Relaxed structures from a DFT study of interstitial Pt in Al7BN8 (Cm)

They can include metastable forms and reference structures, such as a clean host or a free molecule. Learned potentials proposed many of the starting structures, and made any amorphous part.

A periodic cell (Al42B6N48Pt, charge +4), relaxed in r2SCAN with forces of up to 0.22 eV/Å left:
97
Lattice="9.7657 0 0.0055 4.8829 -9.1373 0.0027 -0.0177 0 -10.5579" pbc="T T T"
Al 9.684 -6.033 -10.542
Al 9.684 -0.059 -10.542
N 7.81 -3.046 -10.392
Al 2.85 -4.628 -9.713
N 5.241 -4.582 -9.662
Al 7.117 -4.594 -9.684
Al 2.861 -1.468 -9.716
N 5.239 -1.51 -9.665
Al 7.115 -1.499 -9.686
N 5.44 -7.698 -9.611
Al 7.316 -7.629 -9.624
Al 12.199 -7.601 -9.621
N 10.322 -7.531 -9.608
N 10.455 -4.546 -9.632
N 10.454 -1.544 -9.629
Pt 9.117 -3.045 -8.728
N 2.976 -4.593 -7.878
N 7.692 -4.314 -7.864
N 7.688 -1.778 -7.866
N 2.983 -1.525 -7.887
Al 9.805 -7.674 -7.843
Al 4.922 -7.556 -7.847
Al 10.846 -4.759 -7.822
Al 4.881 -4.577 -7.83
Al 4.882 -1.518 -7.83
Al 1.094 -1.333 -7.827
N 7.905 -7.651 -7.729
N 12.788 -7.578 -7.73
N 10.476 -3.046 -7.055
N 5.529 -6.049 -6.997
Al 7.385 -5.969 -6.969
N 5.535 -3.047 -6.974
B 7.12 -3.046 -6.971
Al 7.384 -0.121 -6.97
N 5.528 -0.043 -6.998
N 5.785 -8.939 -6.903
N 10.663 -6.289 -6.901
Al 2.684 -3.053 -6.944
B 7.282 -8.65 -6.729
B 12.17 -6.562 -6.738
N 7.87 -9.027 -5.377
N 12.754 -6.199 -5.375
N 7.784 -3.046 -5.434
Al 9.778 -9.12 -5.256
Al 4.895 -6.108 -5.258
Al 9.688 -3.045 -5.333
Al 4.951 -9.116 -5.213
N 7.981 -6.056 -5.247
Al 9.834 -6.112 -5.21
N 3.101 -3.046 -5.219
Al 4.974 -3.045 -5.192
N 7.981 -0.034 -5.248
Al 2.454 -4.585 -4.417
N 5.47 -4.602 -4.354
N 10.346 -4.539 -4.416
N 10.346 -1.55 -4.417
Al 2.453 -1.507 -4.418
N 5.47 -1.487 -4.354
Al 12.232 -7.714 -4.294
N 5.48 -7.591 -4.323
N 10.362 -7.636 -4.321
Al 7.349 -7.512 -4.293
Al 7.341 -4.574 -4.348
Al 7.342 -1.516 -4.348
Al 4.927 -7.643 -2.561
Al 9.811 -7.585 -2.558
Al 4.964 -4.569 -2.586
Al 9.795 -4.598 -2.629
N 3.032 -4.44 -2.593
N 3.031 -1.652 -2.594
Al 4.964 -1.522 -2.586
Al 9.796 -1.493 -2.629
N 12.78 -7.766 -2.486
N 7.899 -7.464 -2.487
N 7.898 -4.687 -2.501
N 7.899 -1.406 -2.501
B 2.447 -3.047 -2.128
N 10.645 -3.045 -1.941
Al 7.338 -9.126 -1.726
N 10.567 -9.123 -1.735
B 12.189 -9.135 -1.717
N 5.684 -6.104 -1.738
B 7.306 -6.095 -1.719
N 10.388 -6.06 -1.692
Al 12.221 -6.104 -1.724
N 5.558 -3.046 -1.728
Al 7.417 -3.046 -1.667
N 0.621 -0.03 -1.698
Al 10.8 -3.044 -0.152
N 7.798 -6.071 -0.08
N 2.947 -3.049 -0.129
Al 4.856 -3.048 -0.073
N 7.798 -0.021 -0.081
N 8 -9.053 -0.015
Al 9.863 -9.036 -0.018
Al 4.98 -6.193 -0.02
N 12.883 -6.176 -0.013

A periodic cell (Al42B6N48Pt, charge +2), relaxed in r2SCAN with forces of up to 0.67 eV/Å left:
97
Lattice="9.7657 0 0.0055 4.8829 -9.1373 0.0027 -0.0177 0 -10.5579" pbc="T T T"
N 3.142 0.001 -10.552
Al 5.026 -6.122 -10.524
Al 2.607 -1.601 -9.854
Al 7.308 -1.458 -9.936
Al 2.558 -4.626 -9.708
Al 7.407 -4.59 -9.722
N 10.467 -4.611 -9.704
N 5.457 -1.558 -9.674
N 10.484 -1.511 -9.677
N 5.496 -7.667 -9.604
Al 7.368 -7.673 -9.633
N 10.371 -7.597 -9.607
Al 12.267 -7.6 -9.641
N 5.523 -4.551 -9.612
N 7.817 -0.964 -8.241
N 8.165 -4.752 -7.997
N 2.988 -1.783 -8.014
Al 4.926 -7.571 -7.853
Al 10.03 -4.755 -7.943
Al 4.956 -4.613 -7.853
Al 4.885 -1.553 -7.894
Al 1.052 -1.429 -7.877
Al 9.82 -7.652 -7.841
N 12.805 -7.417 -7.77
N 3.047 -4.794 -7.816
Pt 8.452 -2.614 -7.797
N 7.909 -7.741 -7.721
Al 12.167 -8.956 -6.952
N 10.637 -6.178 -6.974
N 5.566 -6.078 -6.972
Al 7.4 -6.065 -6.958
B 12.261 -6.138 -6.986
Al 2.567 -3.25 -6.979
N 10.407 -3.127 -7.001
N 5.456 -0.051 -6.99
N 5.794 -9.003 -6.921
N 5.644 -3.068 -6.861
B 7.259 -8.685 -6.716
B 7.038 -3.013 -6.439
N 7.848 -9.064 -5.365
N 12.753 -6.092 -5.393
Al 9.742 -9.127 -5.252
Al 4.87 -6.095 -5.256
N 7.963 -0.006 -5.268
Al 4.946 -9.127 -5.224
N 7.995 -6.073 -5.227
Al 9.876 -6.101 -5.243
N 3.056 -3.053 -5.242
N 7.755 -3.067 -5.158
Al 9.725 -3.061 -5.229
Al 4.895 -3.057 -5.114
N 10.372 -7.639 -4.357
Al 12.247 -7.622 -4.36
N 10.351 -4.555 -4.355
Al 2.447 -1.539 -4.367
N 10.341 -1.544 -4.38
N 5.48 -7.591 -4.339
Al 7.352 -7.542 -4.294
Al 2.461 -4.57 -4.35
N 5.458 -4.615 -4.313
N 5.435 -1.483 -4.329
Al 7.307 -1.425 -4.269
Al 7.321 -4.671 -4.238
N 12.801 -7.735 -2.56
Al 4.943 -7.63 -2.561
Al 9.838 -7.61 -2.579
Al 9.84 -4.601 -2.564
Al 9.84 -1.516 -2.574
N 7.925 -7.491 -2.506
N 7.929 -4.739 -2.475
Al 4.932 -4.587 -2.542
N 3.025 -4.467 -2.545
N 3.022 -1.65 -2.547
Al 4.928 -1.528 -2.547
N 7.926 -1.386 -2.513
B 12.243 -9.086 -1.755
B 2.469 -3.098 -1.768
N 10.597 -3.058 -1.761
Al 7.382 -9.134 -1.716
N 10.589 -9.131 -1.744
N 5.715 -6.107 -1.716
B 7.353 -6.125 -1.694
N 10.44 -6.112 -1.72
Al 12.275 -6.115 -1.706
N 5.565 -3.057 -1.74
Al 7.401 -3.066 -1.748
N 0.666 -0.006 -1.721
N 12.762 -9.069 -0.254
N 3.048 -3.127 -0.247
N 7.882 -6.141 -0.139
Al 9.898 -9.114 0.005
Al 9.788 -6.112 -0.012
N 12.947 -6.129 0.008
Al 4.925 -3.085 -0.03
Al 9.944 -3.057 0.001
N 8.05 -3.045 -0.02
Al 0.013 -0.014 -0.001

A periodic cell (Al42B6N48Pt, charge +2, atomic moments summing to 1.6 μB), relaxed in r2SCAN with forces of up to 0.23 eV/Å left:
97
Lattice="9.7657 0 0.0055 4.8829 -9.1373 0.0027 -0.0177 0 -10.5579" pbc="T T T"
N 3.155 -0.002 -10.555
Al 9.892 -9.11 -10.544
Al 5.017 -6.122 -10.531
N 8.037 -3.044 -10.546
Al 7.346 -1.419 -9.868
Al 7.38 -4.647 -9.772
Al 2.591 -1.582 -9.832
Al 2.56 -4.606 -9.706
N 10.47 -4.599 -9.703
N 10.478 -1.5 -9.71
N 5.502 -7.659 -9.603
Al 7.378 -7.681 -9.632
N 10.37 -7.586 -9.605
Al 12.262 -7.565 -9.641
N 5.508 -4.552 -9.614
N 5.492 -1.546 -9.642
N 8.08 -0.979 -8.191
N 8.15 -4.926 -8.086
N 2.971 -1.748 -8.001
Al 4.925 -7.574 -7.853
Al 10.035 -4.745 -7.937
Pt 8.229 -2.883 -7.935
Al 4.86 -1.542 -7.882
Al 0.903 -1.435 -7.901
Al 9.841 -7.656 -7.835
N 12.804 -7.398 -7.776
N 3.029 -4.77 -7.806
Al 4.945 -4.616 -7.846
N 7.924 -7.799 -7.722
Al 12.241 -8.972 -6.967
N 10.637 -6.168 -6.968
N 5.563 -6.082 -6.971
Al 7.395 -6.138 -6.965
B 12.261 -6.123 -6.982
Al 2.54 -3.206 -6.974
N 10.376 -3.085 -6.996
N 5.517 -0.064 -7.001
N 5.781 -9.014 -6.921
N 5.607 -3.061 -6.841
B 7.266 -8.749 -6.738
B 6.999 -3.026 -6.413
N 7.859 -9.082 -5.372
N 12.756 -6.084 -5.387
Al 9.763 -9.129 -5.262
Al 4.873 -6.09 -5.253
N 7.973 -0.002 -5.255
Al 4.952 -9.123 -5.218
N 7.995 -6.07 -5.235
Al 9.875 -6.095 -5.244
N 3.047 -3.046 -5.235
N 7.755 -3.045 -5.163
Al 9.723 -3.047 -5.236
Al 4.876 -3.05 -5.091
N 10.372 -7.636 -4.36
Al 12.247 -7.616 -4.363
N 10.343 -4.546 -4.359
Al 2.446 -1.535 -4.359
N 10.341 -1.538 -4.37
N 5.488 -7.587 -4.342
Al 7.36 -7.549 -4.309
Al 2.454 -4.563 -4.349
N 5.461 -4.607 -4.307
N 5.443 -1.479 -4.32
Al 7.312 -1.414 -4.255
Al 7.324 -4.663 -4.243
N 12.8 -7.729 -2.555
Al 4.944 -7.621 -2.568
Al 9.841 -7.606 -2.58
Al 9.841 -4.594 -2.567
Al 9.844 -1.506 -2.57
N 7.927 -7.492 -2.523
N 7.929 -4.723 -2.474
Al 4.936 -4.577 -2.535
N 3.029 -4.455 -2.543
N 3.026 -1.643 -2.541
Al 4.931 -1.517 -2.54
N 7.931 -1.377 -2.495
B 2.476 -3.085 -1.764
N 10.601 -3.052 -1.767
N 5.552 -9.13 -1.723
Al 7.385 -9.128 -1.714
N 10.593 -9.123 -1.735
B 12.239 -9.074 -1.739
N 5.715 -6.104 -1.721
B 7.356 -6.138 -1.709
N 10.44 -6.104 -1.722
Al 12.274 -6.102 -1.709
N 5.568 -3.045 -1.727
Al 7.401 -3.048 -1.734
N 12.762 -9.05 -0.235
N 7.881 -6.165 -0.18
N 3.052 -3.103 -0.237
Al 4.898 -9.135 -0.005
Al 9.786 -6.105 -0.012
N 12.944 -6.109 0.005
Al 4.932 -3.066 -0.015
Al 9.96 -3.053 -0.009

A periodic cell (Al42B6N48Pt), relaxed in r2SCAN with forces of up to 0.35 eV/Å left:
97
Lattice="9.7657 0 0.0055 4.8829 -9.1373 0.0027 -0.0177 0 -10.5579" pbc="T T T"
Al 0.008 -0.005 -10.555
N 8.033 -9.132 -10.545
Al 9.886 -9.104 -10.53
Al 5.003 -6.124 -10.533
Al 9.773 -6.085 -10.549
N 12.916 -6.097 -10.542
Al 4.902 -3.044 -10.549
Al 7.358 -4.671 -9.812
Al 7.36 -1.423 -9.809
Al 2.561 -4.586 -9.67
N 10.48 -4.589 -9.694
Al 2.562 -1.505 -9.67
N 10.481 -1.502 -9.695
Al 7.394 -7.661 -9.632
N 5.507 -7.648 -9.616
N 10.39 -7.579 -9.613
Al 12.275 -7.567 -9.629
N 5.488 -4.56 -9.633
N 5.489 -1.53 -9.631
N 8.154 -5.098 -8.18
N 8.154 -0.999 -8.176
Pt 7.923 -3.047 -8.063
Al 9.962 -4.643 -7.919
Al 9.963 -1.449 -7.919
N 7.94 -7.869 -7.776
Al 4.959 -7.605 -7.844
Al 9.841 -7.622 -7.841
N 12.823 -7.363 -7.772
N 3.056 -4.654 -7.8
Al 4.961 -4.59 -7.832
Al 4.961 -1.499 -7.831
N 3.054 -1.434 -7.795
N 5.765 -9.116 -6.992
Al 12.284 -8.989 -6.998
Al 7.4 -6.242 -7.002
N 5.568 -6.087 -6.976
N 10.648 -6.11 -6.986
B 12.251 -6.081 -6.98
Al 2.512 -3.047 -6.956
N 10.432 -3.046 -6.98
B 2.49 -0.02 -6.995
N 5.569 -0.002 -6.975
N 5.558 -3.043 -6.788
B 7.003 -3.047 -6.413
N 12.764 -6.072 -5.377
N 3 -0.024 -5.38
Al 4.884 -6.09 -5.263
N 8.007 -6.093 -5.264
Al 9.89 -6.09 -5.262
Al 9.747 -3.046 -5.267
Al 0.126 -0.001 -5.269
Al 4.884 -0.002 -5.262
N 8.008 0 -5.263
N 3.054 -3.047 -5.195
N 7.773 -3.046 -5.154
Al 4.873 -3.045 -5.07
N 5.503 -7.596 -4.364
Al 7.381 -7.61 -4.38
N 10.386 -7.632 -4.361
Al 12.264 -7.622 -4.375
N 10.347 -1.542 -4.351
Al 7.341 -4.674 -4.271
Al 2.457 -4.553 -4.341
N 5.471 -4.612 -4.299
N 10.347 -4.549 -4.349
Al 2.457 -1.541 -4.34
N 5.471 -1.478 -4.298
Al 7.342 -1.418 -4.269
N 12.809 -7.719 -2.555
Al 4.958 -7.628 -2.588
Al 9.841 -7.601 -2.585
N 7.927 -7.512 -2.56
Al 9.844 -4.587 -2.564
Al 9.845 -1.503 -2.566
N 7.931 -4.727 -2.497
Al 4.947 -4.577 -2.529
N 3.04 -4.443 -2.512
N 3.039 -1.651 -2.511
Al 4.947 -1.514 -2.528
N 7.932 -1.366 -2.495
N 10.612 -3.044 -1.758
N 5.556 -9.127 -1.721
Al 7.391 -9.135 -1.7
N 10.595 -9.115 -1.726
B 12.247 -9.082 -1.73
B 7.364 -6.151 -1.735
N 5.713 -6.112 -1.73
N 10.438 -6.1 -1.718
Al 12.273 -6.095 -1.697
B 2.476 -3.046 -1.729
N 5.569 -3.045 -1.708
Al 7.41 -3.046 -1.736
N 12.768 -9.059 -0.228
N 7.884 -6.172 -0.233
N 3.045 -3.046 -0.147
N 8.081 -3.046 -0.022
Al 9.975 -3.045 0.006

A periodic cell (Al42B6N48Pt, charge -2), relaxed in r2SCAN with forces of up to 0.31 eV/Å left:
97
Lattice="9.7657 0 0.0055 4.8829 -9.1373 0.0027 -0.0177 0 -10.5579" pbc="T T T"
Al 9.863 -9.088 -10.541
Al 4.981 -6.14 -10.544
N 12.894 -6.08 -10.54
N 3.128 -0.011 -10.544
Al 7.379 -4.672 -9.881
Al 7.38 -1.422 -9.879
Al 2.569 -4.571 -9.667
N 5.507 -4.574 -9.654
N 10.489 -4.583 -9.684
Al 2.568 -1.52 -9.665
N 5.507 -1.516 -9.654
N 10.488 -1.508 -9.685
N 5.493 -7.663 -9.621
Al 7.38 -7.675 -9.636
N 10.375 -7.564 -9.618
Al 12.262 -7.553 -9.633
N 8.152 -5.104 -8.213
N 8.152 -0.995 -8.208
Pt 7.918 -3.049 -8.13
Al 4.954 -7.614 -7.852
Al 4.959 -4.594 -7.858
Al 9.954 -4.632 -7.916
Al 4.959 -1.497 -7.857
Al 9.954 -1.459 -7.915
N 7.936 -7.87 -7.778
Al 9.836 -7.615 -7.849
N 12.818 -7.362 -7.776
N 3.055 -4.653 -7.795
N 3.055 -1.44 -7.794
N 5.761 -9.117 -6.994
Al 12.284 -8.998 -7.012
Al 7.401 -6.233 -7.015
N 5.565 -6.09 -6.992
N 10.644 -6.109 -6.991
B 12.253 -6.075 -6.979
N 10.413 -3.046 -6.952
B 2.489 -0.018 -6.984
N 5.565 -0.001 -6.991
Al 2.498 -3.047 -6.939
N 5.525 -3.044 -6.827
B 6.969 -3.045 -6.493
N 12.772 -6.07 -5.389
N 3.006 -0.023 -5.393
N 12.889 -9.134 -5.275
Al 4.893 -6.087 -5.265
N 8.007 -6.093 -5.279
Al 9.89 -6.087 -5.26
N 7.745 -3.044 -5.266
Al 0.124 -0.003 -5.265
Al 4.893 -0.005 -5.265
N 3.06 -3.046 -5.19
Al 9.716 -3.045 -5.195
Al 4.881 -3.046 -5.077
N 5.495 -7.596 -4.369
Al 7.376 -7.61 -4.377
N 10.377 -7.632 -4.367
Al 12.257 -7.618 -4.375
N 10.372 -4.571 -4.361
N 10.371 -1.519 -4.361
Al 2.467 -4.553 -4.316
N 5.491 -4.61 -4.325
Al 7.38 -4.641 -4.253
Al 2.465 -1.54 -4.316
N 5.49 -1.481 -4.324
Al 7.38 -1.449 -4.252
Al 4.921 -7.682 -2.587
N 7.9 -7.601 -2.565
N 12.78 -7.63 -2.563
Al 9.805 -7.547 -2.584
Al 9.705 -4.414 -2.596
Al 9.706 -1.678 -2.596
N 7.819 -4.963 -2.469
Al 5.022 -4.595 -2.531
N 3.114 -4.431 -2.51
N 3.111 -1.664 -2.51
Al 5.02 -1.498 -2.531
N 7.819 -1.131 -2.467
Al 7.571 -3.046 -1.926
B 7.324 -6.239 -1.751
N 10.4 -6.011 -1.752
N 0.634 -0.08 -1.758
N 10.549 -9.043 -1.718
B 12.206 -8.992 -1.747
N 5.669 -6.186 -1.72
Al 12.244 -6.026 -1.711
B 2.553 -3.046 -1.721
N 5.661 -3.045 -1.736
N 10.776 -3.048 -1.714
Al 2.479 -0.066 -1.715
N 12.756 -9.005 -0.223
N 7.873 -6.226 -0.228
N 3.119 -3.045 -0.11
N 8.123 -3.046 -0.098
Al 9.782 -6.069 -0.019
Al 4.984 -3.045 -0.026
Al 10.014 -3.046 -0.024
Al 0.016 -0.022 -0.024

A periodic cell (Al42B6N48Pt, charge -4), relaxed in r2SCAN with forces of up to 0.27 eV/Å left:
97
Lattice="9.7657 0 0.0055 4.8829 -9.1373 0.0027 -0.0177 0 -10.5579" pbc="T T T"
Al 4.958 -6.094 -10.54
Al 9.728 -6.123 -10.505
N 12.847 -6.132 -10.494
Al 4.823 -3.064 -10.54
Al 9.84 -3.085 -10.462
N 7.964 -3.046 -10.5
Al 7.345 -7.689 -9.777
Al 12.19 -7.743 -9.806
N 5.506 -7.639 -9.751
N 10.289 -7.696 -9.725
Al 2.416 -1.509 -9.683
N 5.457 -4.559 -9.628
N 10.356 -4.629 -9.553
Al 7.337 -4.538 -9.605
N 5.462 -1.57 -9.636
Al 7.353 -1.525 -9.61
N 10.291 -1.496 -9.631
Al 2.476 -4.652 -9.498
N 13.089 -8.449 -8.334
N 7.718 -7.912 -7.951
Al 5.031 -7.746 -7.951
Al 9.608 -7.653 -7.909
Al 4.869 -1.564 -7.864
Al 9.705 -1.527 -7.851
N 2.974 -1.411 -7.875
Al 9.733 -4.693 -7.763
Al 5.057 -4.593 -7.813
N 7.795 -4.447 -7.756
N 7.82 -1.846 -7.752
N 3.203 -4.41 -7.675
Pt 11.988 -6.964 -7.491
B 2.391 -0.05 -7.106
N 5.555 -6.188 -7.015
Al 7.528 -6.226 -7.016
N 5.679 -3.059 -6.968
B 7.292 -3.11 -6.997
N 10.336 -3.006 -6.994
Al 7.304 -0.221 -6.987
N 0.785 -0.083 -7.016
N 5.439 -0.074 -6.995
Al 2.41 -2.891 -6.916
N 10.955 -5.457 -6.577
B 12.397 -5.306 -6.487
N 7.808 -9.129 -5.616
N 7.862 -3.061 -5.353
Al 0.135 -0.007 -5.267
N 8.003 -0.004 -5.27
Al 9.673 -9.121 -5.247
Al 5.029 -6.083 -5.234
N 7.948 -6.132 -5.175
Al 9.83 -6.045 -5.233
Al 4.964 -3.036 -5.236
Al 9.752 -3.023 -5.247
N 3.08 -2.94 -5.173
N 3.175 -5.871 -5.122
N 10.397 -7.589 -4.386
Al 12.279 -7.581 -4.406
N 5.492 -1.503 -4.369
Al 7.361 -1.504 -4.361
Al 7.429 -7.745 -4.267
N 5.513 -7.618 -4.339
Al 7.391 -4.594 -4.318
N 5.532 -4.545 -4.317
N 10.381 -1.532 -4.328
Al 2.537 -1.352 -4.25
N 10.314 -4.492 -4.226
Al 2.438 -4.397 -4.2
Al 9.744 -7.652 -2.609
Al 4.957 -7.626 -2.578
Al 4.928 -4.535 -2.56
Al 4.826 -1.494 -2.62
Al 9.854 -1.542 -2.559
N 7.92 -1.427 -2.555
N 12.797 -7.74 -2.548
N 7.879 -4.635 -2.46
Al 9.775 -4.594 -2.482
N 7.859 -7.283 -2.399
N 3.015 -4.474 -2.414
N 2.954 -1.876 -2.379
Al 2.543 -0.016 -1.916
B 7.327 -0.059 -1.784
N 5.697 -0.028 -1.779
N 5.651 -6.052 -1.723
N 10.394 -6.133 -1.688
Al 12.233 -6.13 -1.684
B 7.326 -6.021 -1.68
N 5.497 -3.006 -1.703
Al 7.34 -3.005 -1.677
N 0.66 -0.01 -1.742
B 2.434 -3.127 -1.619
N 10.532 -3.089 -1.643
N 7.835 -0.08 -0.304
N 7.854 -6.047 -0.076
N 3.093 -0.066 -0.095
N 2.947 -3.117 -0.02
Al 4.95 -0.075 -0.05
Al 9.725 -0.006 -0.032

A periodic cell (Al42B6N48Pt, charge -3, atomic moments summing to 0.5 μB), relaxed in r2SCAN with forces of up to 0.23 eV/Å left:
97
Lattice="9.7657 0 0.0055 4.8829 -9.1373 0.0027 -0.0177 0 -10.5579" pbc="T T T"
Al 9.868 -9.092 -10.543
Al 4.983 -6.143 -10.535
N 12.892 -6.094 -10.533
N 3.131 -0.01 -10.545
Al 7.385 -1.435 -9.892
Al 7.396 -4.648 -9.847
Al 2.569 -4.583 -9.656
N 10.483 -4.592 -9.675
Al 2.588 -1.528 -9.666
N 5.509 -1.517 -9.655
N 10.516 -1.523 -9.694
N 5.481 -7.675 -9.619
Al 7.37 -7.677 -9.638
N 10.376 -7.567 -9.625
Al 12.266 -7.582 -9.625
N 5.519 -4.58 -9.649
N 8.215 -0.898 -8.292
N 8.119 -5.042 -8.158
Pt 7.945 -2.969 -8.113
Al 9.833 -7.605 -7.855
Al 9.931 -4.612 -7.904
Al 9.969 -1.47 -7.926
N 7.928 -7.857 -7.788
Al 4.919 -7.643 -7.848
N 12.789 -7.376 -7.761
N 3.056 -4.661 -7.796
Al 4.972 -4.592 -7.842
Al 4.97 -1.511 -7.84
N 3.052 -1.434 -7.794
N 5.767 -9.127 -6.993
N 10.419 -9.119 -6.996
Al 12.262 -9.081 -6.998
Al 7.384 -6.227 -7.012
N 5.547 -6.117 -6.994
N 10.63 -6.099 -6.994
B 12.242 -6.084 -6.984
B 2.485 -0.019 -6.99
Al 2.511 -3.051 -6.935
N 10.428 -3.047 -6.937
N 5.507 -3.056 -6.849
B 6.971 -2.714 -6.429
N 12.763 -6.066 -5.386
N 3 -0.027 -5.389
N 12.915 -9.102 -5.271
Al 4.882 -6.101 -5.269
N 8.008 -6.123 -5.284
Al 9.889 -6.088 -5.261
Al 0.138 -0.009 -5.26
Al 4.88 -0.005 -5.273
N 3.066 -3.054 -5.183
N 7.776 -3.067 -5.189
Al 9.713 -3.05 -5.18
Al 4.893 -3.058 -5.108
N 5.499 -7.599 -4.359
Al 7.374 -7.621 -4.372
N 10.375 -7.636 -4.367
Al 12.257 -7.611 -4.381
N 10.377 -4.58 -4.351
N 10.384 -1.523 -4.352
Al 7.363 -4.672 -4.294
Al 2.468 -4.554 -4.308
N 5.478 -4.624 -4.333
Al 2.475 -1.551 -4.31
N 5.466 -1.481 -4.331
Al 7.358 -1.428 -4.319
Al 4.916 -7.694 -2.581
N 7.897 -7.606 -2.557
N 12.777 -7.628 -2.57
Al 9.801 -7.547 -2.585
Al 9.699 -4.391 -2.591
Al 9.698 -1.71 -2.594
N 7.803 -4.968 -2.504
Al 5.032 -4.601 -2.537
N 3.127 -4.443 -2.504
N 3.123 -1.668 -2.502
Al 5.029 -1.504 -2.537
N 7.799 -1.139 -2.521
Al 7.589 -3.05 -1.94
B 12.199 -9.007 -1.775
B 7.315 -6.229 -1.756
N 10.395 -6.009 -1.752
N 0.625 -0.095 -1.752
N 10.543 -9.046 -1.727
N 5.666 -6.192 -1.714
Al 12.243 -6.032 -1.706
B 2.571 -3.054 -1.708
N 5.671 -3.052 -1.741
N 10.812 -3.058 -1.7
Al 2.473 -0.076 -1.712
N 12.745 -9.021 -0.26
N 7.871 -6.211 -0.216
N 3.14 -3.059 -0.1
N 8.126 -3.051 -0.12
Al 9.783 -6.072 -0.02
Al 5.001 -3.054 -0.023
Al 10.015 -3.054 -0.024
Al 9.768 -0.043 -0.006

A periodic cell (Al42B6N48Pt, charge -1, atomic moments summing to 0.5 μB), relaxed in r2SCAN with forces of up to 0.17 eV/Å left:
97
Lattice="9.7657 0 0.0055 4.8829 -9.1373 0.0027 -0.0177 0 -10.5579" pbc="T T T"
N 8.033 -9.131 -10.541
Al 9.887 -9.109 -10.532
Al 5.004 -6.127 -10.524
Al 9.773 -6.093 -10.546
N 12.913 -6.112 -10.53
Al 4.907 -3.055 -10.547
Al 9.755 -0.024 -10.534
Al 7.372 -4.643 -9.788
Al 7.363 -1.44 -9.827
Al 2.556 -4.598 -9.659
N 10.471 -4.596 -9.69
Al 2.574 -1.513 -9.67
N 10.502 -1.517 -9.708
N 5.493 -7.66 -9.611
Al 7.381 -7.664 -9.627
N 10.39 -7.585 -9.615
Al 12.279 -7.597 -9.612
N 5.496 -4.565 -9.629
N 5.486 -1.533 -9.637
N 8.209 -0.901 -8.257
N 8.123 -5.039 -8.131
Pt 7.953 -2.969 -8.061
Al 9.941 -4.622 -7.909
Al 9.975 -1.458 -7.929
N 7.936 -7.855 -7.78
Al 4.928 -7.63 -7.836
Al 9.841 -7.618 -7.842
N 12.797 -7.377 -7.751
N 3.054 -4.666 -7.8
Al 4.971 -4.588 -7.819
Al 4.965 -1.516 -7.821
N 3.05 -1.43 -7.799
N 5.771 -9.125 -6.987
N 10.427 -9.129 -6.979
Al 12.267 -9.067 -6.976
Al 7.387 -6.231 -6.997
N 5.554 -6.11 -6.977
N 10.634 -6.101 -6.99
B 12.242 -6.087 -6.987
Al 2.526 -3.052 -6.954
N 10.448 -3.047 -6.965
B 2.485 -0.016 -6.996
N 5.531 -3.055 -6.822
B 6.996 -2.715 -6.367
N 12.762 -6.068 -5.373
N 2.998 -0.025 -5.377
Al 4.882 -6.098 -5.263
N 8.011 -6.111 -5.264
Al 9.89 -6.093 -5.264
Al 9.744 -3.051 -5.254
Al 0.139 -0.002 -5.262
Al 4.882 -0.008 -5.266
N 12.92 -9.108 -5.247
N 3.064 -3.053 -5.19
Al 4.891 -3.056 -5.102
N 7.821 -3.078 -5.108
N 5.514 -7.596 -4.353
Al 7.387 -7.612 -4.373
N 10.387 -7.637 -4.361
Al 12.267 -7.617 -4.379
Al 7.349 -4.676 -4.295
Al 2.465 -4.556 -4.337
N 5.473 -4.621 -4.304
N 10.36 -4.56 -4.343
Al 2.47 -1.548 -4.337
N 5.459 -1.484 -4.3
N 10.366 -1.542 -4.344
Al 7.345 -1.434 -4.337
N 12.808 -7.714 -2.559
Al 4.956 -7.631 -2.582
Al 9.84 -7.607 -2.586
Al 9.84 -4.597 -2.567
Al 9.834 -1.504 -2.57
N 7.928 -7.52 -2.549
N 7.926 -4.749 -2.503
Al 4.951 -4.583 -2.536
N 3.043 -4.451 -2.504
N 3.038 -1.655 -2.502
Al 4.947 -1.521 -2.535
N 7.919 -1.36 -2.527
B 12.246 -9.094 -1.751
N 10.61 -3.052 -1.76
Al 7.405 -3.05 -1.771
N 5.549 -9.133 -1.712
N 10.588 -9.121 -1.733
N 5.71 -6.115 -1.723
B 7.366 -6.143 -1.727
N 10.439 -6.106 -1.714
Al 12.276 -6.104 -1.69
B 2.476 -3.054 -1.725
N 5.566 -3.052 -1.713
Al 2.502 -0.004 -1.696
N 12.755 -9.071 -0.256
N 7.882 -6.166 -0.213
N 3.049 -3.061 -0.146
N 8.078 -3.052 -0.069
Al 9.965 -3.052 0.004
